Computed values

- Pt<sub>3</sub>Fe<sub>2</sub>Mo(110) surface (#123), 7.6 Å slab: WC net spin moment 1.14 μB per atom
- Pb<sub>2</sub>U(100) surface (#65), 9.0 Å slab: r2SCAN net spin moment 0.49 μB per atom
- NbWMn4 (P-3m1), (10-10) surface, 4.1 Å film: PBEsol (remark: doubtful) net spin moment 0.39 μB per atom
- Ru2Co5, (0001) film, about 14 Å thick ({111} on the underlying cubic axes): HISS net spin moment 1.64 μB per atom
- AlNiRhMn(110) surface (#216), 8.3 Å slab: vdW-DF-cx net spin moment 1.05 μB per atom
- RhFeBaAs<sub>2</sub>(100) surface (#119), 4.0 Å slab: r²SCAN+rVV10 net spin moment 0.55 μB per atom
- CeCuOTe (P4/nmm), (100) surface, 8.1 Å film: TASK net spin moment 0.25 μB per atom
- Ga<sub>2</sub>MnO<sub>4</sub>(110) surface (#12), 8.6 Å slab: r²SCAN+rVV10 (remark: not the ground state) net spin moment 0.71 μB per atom
- AgNiO2 (C2/m), (100) surface, 10.4 Å film: r2SCAN net spin moment 0.25 μB per atom
- PdCo<sub>4</sub>Mn(110) surface (#10), 8.9 Å slab: PBEsol net spin moment 1.81 μB per atom
- AuCo<sub>2</sub>V<sub>2</sub>(100) surface (#127), 6.8 Å slab: PBEsol net spin moment 0.29 μB per atom
- AuNi, film, in (001) orientation,, roughly 14 angstroms thick: MS0 net spin moment 0.41 μB per atom
- CoNi3Cu2 (P3m1), (11-20) surface, 4.9 Å film: r²SCAN+rVV10 net spin moment 0.70 μB per atom
- BaFeCoP2 (I-4m2), (100) surface, 3.7 Å film: HSE06 net spin moment 1.00 μB per atom
- GdBaO<sub>3</sub>(10-10) surface (#167), 5.3 Å slab: HSE06 net spin moment 1.20 μB per atom
- CoFe<sub>7</sub>(11-20) surface (#187), 3.6 Å slab: HSE06 (remark: doubtful: the cells may differ in a second way, such as a distortion that only some of them made, so their differences needn't come from the stated change) net spin moment 2.93 μB per atom
- Al<sub>2</sub>Fe<sub>3</sub> (#43): HSE06 net spin moment 1.52 μB per atom
- CrZrTaC3 (Imm2), (010) surface, 6.7 Å film: r²SCAN+rVV10 net spin moment 0.37 μB per atom
- NiPdCo<sub>3</sub>Fe<sub>5</sub>(110) surface (#99), 5.7 Å slab: HISS net spin moment 2.20 μB per atom
- MnSr<sub>2</sub>O<sub>3</sub>Cl(100) surface (#129), 9.6 Å slab: PBEsol net spin moment 0.57 μB per atom
- TiAu, (100) film, about 14 Å thick, with Pt for the outermost Au: SOGGA (remark: doubtful) net spin moment 0.08 μB per atom
- Ni<sub>2</sub>Co<sub>7</sub>Ir(100) surface (#12), 18.7 Å slab: HSE06 net spin moment 1.60 μB per atom
- CoIr<sub>2</sub>(100) surface (#12), 14.0 Å slab: r²SCAN+rVV10 net spin moment 0.94 μB per atom
- Ga<sub>2</sub>Ce(11-20) surface (#191), 6.3 Å slab: PBEsol net spin moment 0.33 μB per atom